First-principles data

- amorphous In-Ga-Zn oxide (In:Ga:Zn = 4:2:3), O atom (bonded to 1 In, 1 Ga and 1 Zn; 3.65 Å from the defect) at an O vacancy holding one H (charge -1; as H on metal; the missing O was bonded to 2 In and 2 Zn; nearest metals In at 1.7 Å, In at 2.1 Å, Zn at 2.3 Å, Zn at 2.3 Å and In at 3.2 Å): r2SCAN meta-GGA (remark: such values missed their lab check; a learned potential made the glass; metals trap two of the electrons, and in HSE06 such forms are almost never as stable as charge +1) quadrupole coupling C_Q of ¹⁷O 3.90 MHz, field-gradient asymmetry η 0.45
- glassy Ga₂O₃, O atom (bonded to 3 Ga at 1.85 to 1.90 Å), pristine, quenched model 6: LAK on r2SCAN geometries (remark: such values missed their lab check; a learned potential made the glass) quadrupole coupling C_Q of ¹⁷O 5.11 MHz
- amorphous In-Zn oxide (In:Zn = 2:1), O atom (bonded to 2 In and 1 Zn at 2.04 to 2.12 Å), defect-free, quenched sample 4: LAK on r2SCAN geometries (remark: such values missed their lab check; a learned potential made the glass; the sign means little, as η is near 1) quadrupole coupling C_Q of ¹⁷O 4.57 MHz
- amorphous In-Ga oxide (In:Ga = 2:1), O atom (bonded to 2 In and 1 Ga; 3.83 Å from the defect) at interstitial H (charge +1; as a hydroxyl; nearest metals Ga at 2.5 Å, In at 2.7 Å, In at 2.8 Å, Ga at 3.1 Å and In at 3.1 Å): HSE06 on r2SCAN geometries (remark: such values missed their lab check; a learned potential made the glass; includes a lasting rearrangement of the glass) quadrupole coupling C_Q of ¹⁷O 4.78 MHz
- amorphous InGaZnO_x (In/Ga/Zn molar ratio 3/2/1), O atom (bonded to 2 In and 2 Ga at 1.92 to 2.30 Å), pristine, quenched model 5: r2SCAN with semicore states (remark: such values missed their lab check; a learned potential made the glass) quadrupole coupling C_Q of ¹⁷O -1.45 MHz
- amorphous In-Zn-O with In:Zn = 5:1, O atom (bonded to 3 In; 2.17 Å from the defect) at interstitial H (charge +1; as a hydroxyl; nearest metals Zn at 2.4 Å, In at 2.7 Å, In at 2.8 Å, In at 3.0 Å and In at 3.5 Å): r2SCAN meta-GGA (remark: such values missed their lab check; a learned potential made the glass) quadrupole coupling C_Q of ¹⁷O 5.02 MHz, field-gradient asymmetry η 0.75
- amorphous In-Ga-Zn oxide (In:Ga:Zn = 5:1:6), O atom (neighbours Zn at 1.98 Å (which has 3 O), Zn at 1.99 Å (4 O), Zn at 2.02 Å (4 O), In at 2.30 Å (6 O); 2.33 Å from the defect) at an O vacancy holding one H (charge +1; as H on metal; the missing O was bonded to 4 Zn; nearest metals Zn at 1.9 Å, Zn at 1.9 Å, Zn at 1.9 Å, Zn at 2.2 Å and Ga at 3.4 Å): r2SCAN meta-GGA (remark: such values missed their lab check; a learned potential made the glass) quadrupole coupling C_Q of ¹⁷O -2.29 MHz, field-gradient asymmetry η 0.58
- amorphous Ga-Zn oxide (Ga:Zn = 5:1), O atom (bonded to 3 Ga; 3.00 Å from the defect) at an O vacancy with one H 4.0 Å away (charge +1; as H on metal; the missing O was bonded to 3 Ga; the metals nearest to the vacant site are Ga at 1.7 Å, Ga at 2.1 Å, Ga at 2.4 Å, Ga at 3.0 Å and Ga at 3.4 Å): r2SCAN meta-GGA (remark: such values missed their lab check; a learned potential made the glass; includes a lasting rearrangement of the glass) quadrupole coupling C_Q of ¹⁷O 4.41 MHz, field-gradient asymmetry η 0.40
- amorphous In-Ga-O with In:Ga = 1:5, O atom (bonded to 2 In and 2 Ga; 3.15 Å from the defect) at interstitial H (charge -1; as a hydroxyl; nearest metals Ga at 2.6 Å, In at 2.7 Å, Ga at 2.8 Å, Ga at 2.9 Å and Ga at 3.2 Å): HSE06 on r2SCAN geometries (remark: such values missed their lab check; a learned potential made the glass; metals trap two of the electrons, and in HSE06 such forms are almost never as stable as charge +1; includes a lasting rearrangement of the glass) quadrupole coupling C_Q of ¹⁷O -1.42 MHz
- amorphous InGaZnO_x (In/Ga/Zn molar ratio 10/1/1), O atom (bonded to 3 In; 3.73 Å from the defect) at an O vacancy (charge +2; the missing O was bonded to 4 In; nearest metals In at 2.1 Å, In at 2.4 Å, In at 2.4 Å, In at 2.7 Å and In at 3.6 Å): r2SCAN meta-GGA (remark: such values missed their lab check; a learned potential made the glass) quadrupole coupling C_Q of ¹⁷O 5.68 MHz, field-gradient asymmetry η 0.48
- amorphous InGaZnO_x (In/Ga/Zn molar ratio 1/3/6), O atom (bonded to 1 In, 1 Ga and 2 Zn; 3.52 Å from the defect) (the higher in coupling of 2 such) at interstitial H (charge +1; as a hydroxyl; nearest metals Ga at 2.4 Å, Ga at 2.5 Å, Zn at 2.8 Å, In at 3.4 Å and Zn at 3.5 Å): LAK on r2SCAN geometries (remark: such values missed their lab check; a learned potential made the glass) quadrupole coupling C_Q of ¹⁷O -1.91 MHz
- amorphous In-Ga-O with In:Ga = 1:1, O atom (neighbours Ga at 1.88 Å (which has 4 O), Ga at 1.98 Å (5 O), In at 2.20 Å (5 O), In at 2.61 Å (5 O); 2.25 Å from the defect) at an O vacancy (charge 0; the missing O was bonded to 3 In and 1 Ga; nearest metals In at 1.7 Å, In at 2.0 Å, In at 2.4 Å, Ga at 2.4 Å and Ga at 3.4 Å): LAK on r2SCAN geometries (remark: such values missed their lab check; a learned potential made the glass) quadrupole coupling C_Q of ¹⁷O 3.85 MHz, field-gradient asymmetry η 0.56
- amorphous InGaZnO_x (In/Ga/Zn molar ratio 2/3/1), O atom (bonded to 1 In, 1 Ga and 2 Zn; 3.94 Å from the defect) at interstitial H (charge -1; as a hydroxyl; nearest metals In at 2.6 Å, In at 2.7 Å, In at 2.7 Å, In at 2.8 Å and In at 2.9 Å): HSE06 on r2SCAN geometries (remark: such values missed their lab check; a learned potential made the glass; it may ionize in a larger cell; metals trap two of the electrons, and in HSE06 such forms are almost never as stable as charge +1; includes a lasting rearrangement of the glass) quadrupole coupling C_Q of ¹⁷O 1.97 MHz
- amorphous In-Ga-Zn oxide (In:Ga:Zn = 1:4:1), O atom (bonded to 1 In and 2 Ga at 1.88 to 2.05 Å), defect-free, quenched sample 3: LAK on r2SCAN geometries (remark: such values missed their lab check; a learned potential made the glass) quadrupole coupling C_Q of ¹⁷O 4.72 MHz
- amorphous In-Ga-O with In:Ga = 1:2, O atom (bonded to 2 In and 1 Ga at 1.89 to 2.19 Å), pristine, quenched model 5: r2SCAN with semicore states (remark: such values missed their lab check; a learned potential made the glass) quadrupole coupling C_Q of ¹⁷O 3.81 MHz
- amorphous In-Ga-O with In:Ga = 3:1, O atom (bonded to 4 In; 2.51 Å from the defect) at an O vacancy with one H 2.3 Å away (charge -1; as H on metal; the missing O was bonded to 3 In; the metals nearest to the vacant site are In at 1.3 Å, In at 2.0 Å, In at 2.5 Å, In at 3.7 Å and In at 3.8 Å): HSE06 on r2SCAN geometries (remark: such values missed their lab check; a learned potential made the glass; the structure isn't a minimum in HSE06; it may ionize in a larger cell; metals trap two of the electrons, and in HSE06 such forms are almost never as stable as charge +1; the sign means little, as η is near 1) quadrupole coupling C_Q of ¹⁷O -2.84 MHz